DFT results

formula	space group	system	theory	computed minimum direct band gap [eV]
ordered Cd0.6Hg0.4S	Imm2, no. 44	-	B1WC	1.173
C28H14O6	P2_1/c, no. 14	2 GPa	r2SCANh	1.039